Formula & Space group & System & Functional & Remark & Result \\
\hline
gaseous VOBr2 & - & name: dibromooxovanadium & CCSD(T)//ωB97X-D3(BJ) & not checked against measurements & vertical electron affinity (VEA) 2.51 eV; electron affinity E(optimized neutral) − E(optimized anion) 2.85 eV; vertical detachment energy (VDE) of the anion 3.13 eV \\
InGaZnO$_{4}$ (IGZO) & P2/m & interstitial lithium diffusion, with its cations ordered, path: the lowest for long-range travel along one line, charge +1 & HSE & not checked against measurements & migration barrier 0.29 eV \\
3C-SiC & F-43m & Gd on Si's site, charge -1, no free-carrier scattering & PBEsol (partly with r2SCAN force constants) + T-matrix and Boltzmann transport & the same calculation in r2SCAN missed its lab check on dopants that give free carriers; the defect's scattering is probably a little low; from a small supercell, whose images affect the defect strongly & κ$_{L}$ at 300 K with 1 × 10¹⁷ defects/cm³ 478 W m-1 K-1; k$_{L}$ (300 K, defect conc. 1e18 cm⁻³) 452 W m-1 K-1; phonon contribution to the thermal conductivity at 300 K with 1 × 10¹⁹ defects per cm³ 348 W m-1 K-1; k$_{ph}$ (300 K, defect conc. 1e20 cm⁻³) 158 W m-1 K-1 \\
w-GaN:Lu with Lu at 16.7% of cation sites & - & (0001) epitaxial film, -3% biaxial strain, alloy modeled by one Ga$_{40}$Lu$_{8}$N$_{48}$ SQS & LDA & the same calculation in HSE06 missed its lab check & calculated bandgap (counting any defect levels) 2.3 eV \\
clean RuAl(110) with adsorbed AlCl3 & - & coverage 1.00 per nm², reacted: split into AlCl2 (on Ru) and Cl (on Al and Ru), 1 Al-Cl bond opened & rev-vdW-DF2 & the same calculation in r2SCAN+rVV10 missed its lab check; counts from the monomer, though the vapour can be largely dimers; other products may be lower & adsorption energy with surface reaction, referenced to the gas-phase molecule (exothermic negative) -2.44 eV \\
adsorbed layer of P atoms on Si-terminated Mo$_{5}$Si$_{3}$(110) & - & in-plane cell area 1.01 nm² & r2SCAN+rVV10//rev-vdW-DF2 & not checked against measurements & average formation energy per adsorbed species at 15.9 per square nanometre, relative to PH$_{3}$ and H$_{2}$ in the gas phase -0.34 eV; average formation energy per adsorbed species at 16.9 per square nanometre, relative to PH$_{3}$ and H$_{2}$ in the gas phase -0.30 eV; average formation energy per adsorbed species at 17.9 per square nanometre, relative to PH$_{3}$ and H$_{2}$ in the gas phase -0.24 eV \\
amorphous In-Ga oxide (In:Ga = 1:1) & - & O atom (bonded to 2 In and 2 Ga; 3.09 Å from the defect) at an O vacancy (charge 0; the missing O was bonded to 1 In and 2 Ga; nearest metals Ga at 1.6 Å, In at 2.2 Å, Ga at 3.1 Å, Ga at 3.7 Å and In at 3.8 Å) & r²SCAN & such values missed their lab check; a learned potential made the glass & ¹⁷O QCC (C_Q) 2.62 MHz; EFG asymmetry parameter η 0.59 \\
β-Si$_{3}$N$_{4}$(0001) covered with Cl (6.0 nm⁻²) and NH (6.0 nm⁻²) & - & butanethiol adsorbed, 1.50 nm² supercell, gas pressure 10 Pa & transition-state theory on rev-vdW-DF2//r2SCAN+rVV10 & not checked against measurements & common logarithm of the fraction of sites occupied by the intact molecule at equilibrium at 250 °C, disregarding reactions -9.8 \\
a-In–Ga–Zn–O with cation ratio In:Ga:Zn = 3:1:2 & - & O atom (bonded to 2 In and 1 Ga; 2.32 Å from the defect) at an O vacancy (charge +2; the missing O was bonded to 1 In, 2 Ga and 1 Zn; nearest metals Zn at 2.0 Å, In at 2.1 Å, Ga at 2.2 Å, Ga at 2.3 Å and In at 3.7 Å) & HSE06 on r2SCAN geometries & such values missed their lab check; a learned potential made the glass; includes a lasting rearrangement of the glass & ¹⁷O QCC (C_Q) -4.42 MHz \\
a-In–Ga–Zn–O with cation ratio In:Ga:Zn = 2:2:1 & - & O atom (of a hydroxyl; neighbours In at 2.17 Å (which has 6 O), In at 2.26 Å (5 O), In at 2.46 Å (6 O); H at 0.988 Å; 0.99 Å from the defect) at interstitial H (charge -1; as a hydroxyl; nearest metals Zn at 2.5 Å, In at 2.6 Å, In at 2.6 Å, Zn at 2.9 Å and Ga at 3.0 Å) & HSE06 on r2SCAN geometries & such values missed their lab check; a learned potential made the glass; metals trap two of the electrons, and in HSE06 such forms are almost never as stable as charge +1; includes a lasting rearrangement of the glass & ¹⁷O QCC (C_Q) -5.66 MHz; EFG asymmetry parameter η 0.80 \\
a-In–Ga–Zn–O with cation ratio In:Ga:Zn = 1:3:6 & - & Zn atom (bonded to 4 O at 1.90 to 1.99 Å), sample 4, generated by quenching, no defect introduced & LAK on r2SCAN geometries & such values missed their lab check; a learned potential made the glass & ⁶⁷Zn quadrupole coupling constant (C_Q) -13.9 MHz \\
Pca2₁ HfO$_{2}$ with 6.25% Ti on the cation sites & - & film orientation (111), biaxial strain +1%, one Hf$_{30}$Ti$_{2}$O$_{64}$ SQS, switching path: uniform, via Pbcm, oxygen through the cation planes & LDA & not checked against measurements & energy barrier for polarization reversal 162.6 meV per formula unit; energy of the switched state relative to the initial state, with the dopant sites unchanged 1.6 meV per formula unit; half of the polarisation reversal 2P_s along the c-axis 69.0 μC/cm2 \\
baddeleyite-type hafnia & - & aluminum–vacancy complex (Al$_\text{Hf}$–Vac$_\text{O}$), charge 0, spin 1/2, on the O site with 3 Hf at a mean 2.08 Å, about C1 symmetry, nucleus: O with 1 Al at 1.84 Å and 2 Hf at 2.04 to 2.14 Å, 4.02 Å from the atom with the most spin & r2SCAN on HSE06 geometries & - & ¹⁷O C$_{Q}$ -1.30 MHz; atomic spin population (Voronoi partitioning) 0.026 electrons \\
non-crystalline Ta$_{2}$O$_{5}$ & - & reaction Ta-O + H2 → Ta-H + H-O of one molecule with one Ta-O bond, one scissile bond of 1.92 Å selected for a low-lying transition state, with 5 O around the target Ta and 2 Ta around the leaving O, whose other bond is at 132° to it & r2SCAN+rVV10 & a learned potential made the glass & calculated E$_{g}$ (Γ point, unreacted cell without the molecule) 3.70 eV; calculated Γ-point band gap of the supercell in the pre-reaction complex 3.72 eV \\
InP (indium phosphide) & F$\bar{4}$3m & uniaxial strain ⊥ (110), zero transverse strain & r²SCAN & - & minimum phonon frequency over q-points commensurate with a small supercell at a tensile strain of 21% (excluding acoustic modes at Γ, imaginary given as negative) 1.01 THz \\
gas-phase reaction Ru(C2H5)Cp(CO)2 + cyclo[OSiH2OSiH2OSiH2] → Ru(OSiH2OSiH2OSiH2CH2CH3)Cp(CO)2 & - & second reactant: a molecular model of a siloxane ring of three Si; surface modeled: silica & ωB97X-D3(BJ) & - & change in entropy from reactants to products at 298 K and 1 bar -157.3 J/(mol K); ΣZPE(products) − ΣZPE(reactants) -0.8 kJ mol⁻¹ \\
a-InGaO (In:Ga = 1:2) & - & In atom (neighbours O at 2.08, 2.13, 2.17, 2.18, 2.25 and 2.36 Å; nearest metal Ga at 2.98 Å; 6.02 Å from the defect) at an O vacancy holding one H (charge 0; as H on metal; the missing O was bonded to 2 In and 1 Ga; nearest metals Ga at 1.6 Å, In at 2.2 Å, In at 2.7 Å, Ga at 3.1 Å and Ga at 3.4 Å) & r²SCAN & a learned potential made the glass; this form is never the stable one in HSE06 & s-orbital spin population in the atom's PAW sphere 0.009 electrons; p-orbital spin population in the atom's PAW sphere 0.005 electrons; d-orbital spin population in the atom's PAW sphere 0.002 electrons \\
zinc-blende cadmium sulphide & - & nitrogen substitutional on sulfur (N$_\text{S}$) & HSE & a charge may not be stable; not checked against measurements & (2+/3+) charge transition level above the VBM 0.23 eV; (2+/3+) charge transition level below the CBM 1.88 eV \\
a 4-atom Ru cluster on bare RuO2(110) & - & lowest form found, unreacted with the surface & GGA-PBEsol & the same calculation in r2SCAN+rVV10 missed its lab check; the slab's magnetism may be an artefact & binding energy per atom relative to isolated adatoms (positive = bound) 1.22 eV; excess energy per atom relative to the bulk metal 1.85 eV; cohesive energy per atom of the adsorbed cluster, including its bonding to the surface, vs. free atoms (positive = bound) 5.91 eV \\
the gas-phase reaction ScCl2(NEt2) → ScCl2 + NEt2 & - & - & a collision-limit estimate on PBE0-D3(BJ) & not checked against measurements & common logarithm of an upper bound on the high-pressure-limit rate constant in s⁻¹ at 200 °C -20.6; common logarithm of an upper bound on the high-pressure-limit rate constant in s⁻¹ at 300 °C -13.6; common logarithm of an upper bound on the high-pressure-limit rate constant in s⁻¹ at 400 °C -8.7 \\
fcc Ag with a Σ19 (532)[$\bar{1}$11] symmetric tilt grain boundary & - & - & RPBE & not checked against measurements & separation work 0.89 J/m² \\
wurtzite gallium nitride & - & lithium–lithium complex (Li$_\text{Ga}$–Li$_\text{i}$), charge -1, Cs symmetry, local vibrational mode: the 3rd highest of 9 found about its light atoms, mostly of atoms other than the defect's Li and Li, in a phonon gap & RPBE at r2SCAN's lattice & its lab check passed, but had no case like this; further local modes may be missing & ω$_{harm}$ 517 cm⁻¹ \\
monoclinic (P21/c) ZrO$_{2}$ with Ce on 6.25% of cation sites, the dopants filling adjacent cation planes in turn, normal to the polar phase's b axis & - & no applied stress or strain, modeled with a Zr$_{30}$Ce$_{2}$O$_{64}$ cell & r2SCAN+rVV10 & - & effective coordination number around Ce 6.7; mean bond length around Ce 2.258 Å; effective coordination number around Zr 6.7; mean bond length around Zr 2.145 Å; effective coordination number around O 3.4; mean bond length around O 2.151 Å \\
gas-phase reaction Si(CH3)3(OCH3) + Si(NH2)4 → Si(CH3)3(NHSi(NH2)3) + CH3OH & - & second reactant: a molecular model of an amino group; surface modeled: silicon nitride & ωB97X-D3(BJ) & - & new Si–N bond length in the first product 1.74 Å; MBO(Si–N) for the new bond in the first product 1.07; Hirshfeld charge q(Si) at the first product's reaction site 0.42 e; distance between the newly bonded H and O atoms in the second product 0.96 Å; H-O Mayer BO (bond formed, product 2) 0.98 \\